phonons alone in r²SCAN, at 300 K run on YAlSi [Cmcm], spin-orbit: if heavy finished: electron-phonon resistivity ρe-ph at room temperature = 15.71 μΩ-cm, conduction-electron mean free path at room temperature calculated with r2SCAN plus any correction for spin-orbit interaction = 13.6 nm
phonons alone in PBEsol, with the spins held in order, at 300 K run on MnCoNi6 [Fm-3m] finished: electron-phonon resistivity ρe-ph at room temperature = 3.43 μΩ-cm, electron mean free path due to electron-phonon scattering at room temperature = 45.5 nm
the Boltzmann equation for a metal (on r²SCAN's electron-phonon coupling, with PBEsol's spin-orbit correction) run on Ni2SnAs [Pmmn], spin-orbit: if heavy finished: electron-phonon resistivity ρe-ph at room temperature = 21.24 μΩ-cm, r2SCAN electron-phonon resistivity at room temperature in the lowest-resistivity direction, including any SOC correction = 16.09 μΩ-cm, maximum-to-minimum directional resistivity ratio from r2SCAN with any spin-orbit coupling correction = 1.72, conduction-electron mean free path at room temperature calculated with r2SCAN plus any correction for spin-orbit interaction = 5.5 nm, electron transport relaxation time τtr at room temperature (Drude model, r2SCAN, incl. any SOC correction) = 7.4 fs, electrical resistivity of a square nanowire 8 nm wide at room temperature (r2SCAN, with any SOC correction) = 25.6 μΩ-cm
phonons alone in PBEsol, with the spins held in order, at 300 K run on LiCuCr4Te8 [F-43m] finished: electron-phonon resistivity ρe-ph at room temperature = 75.06 μΩ-cm, electron mean free path due to electron-phonon scattering at room temperature = 12.4 nm
the Boltzmann equation for a metal (on r²SCAN's electron-phonon coupling, with PBEsol's spin-orbit correction) run on Hf2InP [P63/mmc], spin-orbit: if heavy finished: electron-phonon resistivity ρe-ph at room temperature = 31.03 μΩ-cm, r2SCAN electron-phonon resistivity at room temperature in the lowest-resistivity direction, including any SOC correction = 23.38 μΩ-cm, maximum-to-minimum directional resistivity ratio from r2SCAN with any spin-orbit coupling correction = 1.59, conduction-electron mean free path at room temperature calculated with r2SCAN plus any correction for spin-orbit interaction = 9.9 nm, electron transport relaxation time τtr at room temperature (Drude model, r2SCAN, incl. any SOC correction) = 17.3 fs, electrical resistivity of a square nanowire 8 nm wide at room temperature (r2SCAN, with any SOC correction) = 37.1 μΩ-cm
phonons alone in r²SCAN, at 300 K run on Y2ScC2 [P-3m1], spin-orbit: if heavy finished: electron-phonon resistivity ρe-ph at room temperature = 32.98 μΩ-cm, conduction-electron mean free path at room temperature calculated with r2SCAN plus any correction for spin-orbit interaction = 11.6 nm
phonons alone in PBEsol, with the spins held in order, at 300 K run on FeNi7 [Fm-3m] finished: electron-phonon resistivity ρe-ph at room temperature = 2.03 μΩ-cm, electron mean free path due to electron-phonon scattering at room temperature = 66.4 nm
the Boltzmann equation for a metal (on r²SCAN's electron-phonon coupling, with PBEsol's spin-orbit correction) run on NbO-type tungsten mononitride, spin-orbit: if heavy finished: electron-phonon resistivity ρe-ph at room temperature = 21.72 μΩ-cm, r2SCAN electron-phonon resistivity at room temperature in the lowest-resistivity direction, including any SOC correction = 21.72 μΩ-cm, maximum-to-minimum directional resistivity ratio from r2SCAN with any spin-orbit coupling correction = 1.00, conduction-electron mean free path at room temperature calculated with r2SCAN plus any correction for spin-orbit interaction = 5.6 nm, electron transport relaxation time τtr at room temperature (Drude model, r2SCAN, incl. any SOC correction) = 7.7 fs, electrical resistivity of a square nanowire 8 nm wide at room temperature (r2SCAN, with any SOC correction) = 36.7 μΩ-cm
phonons alone in PBEsol, with the spins held in order, at 300 K run on L10 NiPt finished: electron-phonon resistivity ρe-ph at room temperature = 4.42 μΩ-cm, electron mean free path due to electron-phonon scattering at room temperature = 24.4 nm
phonons alone in r²SCAN, at 300 K run on Li2BC [R3m], spin-orbit: if heavy finished: electron-phonon resistivity ρe-ph at room temperature = 7.04 μΩ-cm, conduction-electron mean free path at room temperature calculated with r2SCAN plus any correction for spin-orbit interaction = 26.1 nm
the Boltzmann equation for a metal (on r²SCAN's electron-phonon coupling, with PBEsol's spin-orbit correction) run on CrB-type tantalum monoboride, spin-orbit: if heavy finished: electron-phonon resistivity ρe-ph at room temperature = 11.14 μΩ-cm, r2SCAN electron-phonon resistivity at room temperature in the lowest-resistivity direction, including any SOC correction = 9.93 μΩ-cm, maximum-to-minimum directional resistivity ratio from r2SCAN with any spin-orbit coupling correction = 1.48, conduction-electron mean free path at room temperature calculated with r2SCAN plus any correction for spin-orbit interaction = 16.5 nm, electron transport relaxation time τtr at room temperature (Drude model, r2SCAN, incl. any SOC correction) = 21.0 fs, electrical resistivity of a square nanowire 8 nm wide at room temperature (r2SCAN, with any SOC correction) = 26.0 μΩ-cm; vs measured: resistivity 100 μΩ cm (293 K)
phonons alone in r²SCAN, at 300 K run on Ba2PdCu [P63/mmc], spin-orbit: if heavy finished: electron-phonon resistivity ρe-ph at room temperature = 30.37 μΩ-cm, conduction-electron mean free path at room temperature calculated with r2SCAN plus any correction for spin-orbit interaction = 7.1 nm